Task: estimate the RPBE result for the (001) surface of ScAu2Ga [Amm2] (remark: on the first side of (001), next to Au and Ga).
Answer: dissociative adsorption barrier of gas-phase H2 (RPBE) 1.02 eV and ETS for H2 dissociation in RPBE 1.02 eV

Q: What does RPBE give for the TaWCoSn (001) surface [I4/mmm] (remark: on (001), next to Sn)?
A: The dissociative adsorption barrier of gas-phase H2 (RPBE) is 1.12 eV, the ETS for H2 dissociation in RPBE is 1.12 eV and the DFT-RPBE energy of side-by-side H2 dissociation products is 0.60 eV.

Task: estimate the RPBE result for the (201) surface of Pt5Cd3 [P4/mmm] (remark: on (201), nearest to Pt).
Answer: dissociative adsorption barrier of gas-phase H2 (RPBE) 0.18 eV, ETS for H2 dissociation in RPBE 0.18 eV and DFT-RPBE energy of side-by-side H2 dissociation products -0.54 eV

Task: estimate the RPBE result for the ordered NiGe0.5Si0.5 (101) surface [Pmn2_1] (remark: on the Ge side of (101), next to Ni).
Answer: dissociative adsorption barrier of gas-phase H2 (RPBE) 0.59 eV, ETS for H2 dissociation in RPBE 0.59 eV and DFT-RPBE energy of side-by-side H2 dissociation products 0.16 eV

Task: estimate the RPBE result for the (001) surface of ScHfCN [P4/nmm] (remark: on (001), next to N and Sc).
Answer: dissociative adsorption barrier of gas-phase H2 (RPBE) 0.68 eV, ETS for H2 dissociation in RPBE 0.68 eV and DFT-RPBE energy of side-by-side H2 dissociation products 0.57 eV

Q: What does RPBE give for the (111) surface of LiRhCdSn [F-43m] (remark: on the Cd side of (111), nearest to Rh)?
A: The dissociative adsorption barrier of gas-phase H2 (RPBE) is 0.30 eV and the ETS for H2 dissociation in RPBE is 0.30 eV.

Task: estimate the RPBE result for the Ca2Hf3O8 (201) surface [P-1] (remark: on (201), next to Hf and O).
Answer: dissociative adsorption barrier of gas-phase H2 (RPBE) 0.38 eV and ETS for H2 dissociation in RPBE 0.38 eV